First-principles data

[DFT-r2SCAN] amorphous In-Zn oxide (In:Zn = 1:3), O atom (bonded to 2 In and 2 Zn; 3.15 Å from the defect) at an O vacancy (charge +2; the missing O was bonded to 1 In and 3 Zn; nearest metals Zn at 2.3 Å, Zn at 2.3 Å, Zn at 2.5 Å, In at 2.5 Å and Zn at 3.1 Å) (remark: such values missed their lab check; a learned potential made the glass; includes a lasting rearrangement of the glass): C_Q (e²qQ/h) of ¹⁷O = 1.63 MHz, ηQ = 0.83
[DFT-r2SCAN] a-In-Zn-O (cation ratio In:Zn = 1:2), O atom (bonded to 1 In and 3 Zn; 3.06 Å from the defect) at an O vacancy with one H 4.2 Å away (charge -1; as H on metal; the missing O was bonded to 2 In and 2 Zn; the metals nearest to the vacant site are In at 1.6 Å, Zn at 2.0 Å, Zn at 2.5 Å, In at 3.1 Å and Zn at 3.3 Å) (remark: such values missed their lab check; a learned potential made the glass; it may ionize in a larger cell; metals trap two of the electrons, and in HSE06 such forms are almost never as stable as charge +1): C_Q (e²qQ/h) of ¹⁷O = -1.72 MHz, ηQ = 0.52
[HSE06 on r2SCAN geometries] a-Ga-Zn-O (cation ratio Ga:Zn = 2:1), O atom (bonded to 3 Ga; 3.34 Å from the defect) at an O vacancy holding one H (charge -1; as H on metal; the missing O was bonded to 2 Ga and 2 Zn; nearest metals Ga at 1.6 Å, Ga at 2.1 Å, Zn at 2.4 Å, Zn at 3.3 Å and Zn at 3.4 Å) (remark: such values missed their lab check; a learned potential made the glass; metals trap two of the electrons; includes a lasting rearrangement of the glass): C_Q (e²qQ/h) of ¹⁷O = 5.05 MHz
[DFT-r2SCAN] a-In–Ga–Zn–O with cation ratio In:Ga:Zn = 2:3:1, O atom (bonded to 2 Ga and 1 Zn; 3.16 Å from the defect) at an O vacancy (charge +2; the missing O was bonded to 1 In, 2 Ga and 1 Zn; nearest metals Zn at 2.2 Å, Ga at 2.3 Å, Ga at 2.3 Å, In at 2.5 Å and Ga at 3.3 Å) (remark: such values missed their lab check; a learned potential made the glass; includes a lasting rearrangement of the glass): C_Q (e²qQ/h) of ¹⁷O = 5.54 MHz, ηQ = 0.36
[LAK on r2SCAN geometries] a-Ga-Zn-O (cation ratio Ga:Zn = 1:5), O atom (bonded to 1 Ga and 3 Zn; 2.73 Å from the defect) at an O vacancy (charge 0; the missing O was bonded to 5 Zn; nearest metals Zn at 1.9 Å, Zn at 2.0 Å, Zn at 2.1 Å, Zn at 2.4 Å and Zn at 2.6 Å) (remark: such values missed their lab check; a learned potential made the glass): C_Q (e²qQ/h) of ¹⁷O = -3.01 MHz
[HSE06 on r2SCAN geometries] a-Ga-Zn-O (cation ratio Ga:Zn = 5:1), O atom (bonded to 2 Ga and 1 Zn; 3.36 Å from the defect) at interstitial H (charge +1; as a hydroxyl; nearest metals Ga at 2.3 Å, Zn at 2.3 Å, Ga at 2.7 Å, Ga at 3.0 Å and Ga at 3.6 Å) (remark: such values missed their lab check; a learned potential made the glass): C_Q (e²qQ/h) of ¹⁷O = 6.33 MHz
[LAK on r2SCAN geometries] a-In-Ga-O (cation ratio In:Ga = 2:1), O atom (bonded to 3 In and 1 Ga; 2.47 Å from the defect) at an O vacancy holding one H (charge +1; as H on metal; the missing O was bonded to 2 In and 1 Ga; nearest metals Ga at 2.0 Å, In at 2.1 Å, In at 2.2 Å, In at 3.4 Å and In at 3.6 Å) (remark: such values missed their lab check; a learned potential made the glass; includes a lasting rearrangement of the glass): C_Q (e²qQ/h) of ¹⁷O = -1.85 MHz
[HSE06 on r2SCAN geometries] a-In–Ga–Zn–O with cation ratio In:Ga:Zn = 3:2:1, O atom (bonded to 3 In and 2 Zn; 3.43 Å from the defect) at interstitial H (charge +1; as a hydroxyl; nearest metals Ga at 2.4 Å, Zn at 2.7 Å, In at 2.7 Å, Ga at 2.8 Å and In at 3.2 Å) (remark: such values missed their lab check; a learned potential made the glass): C_Q (e²qQ/h) of ¹⁷O = -3.39 MHz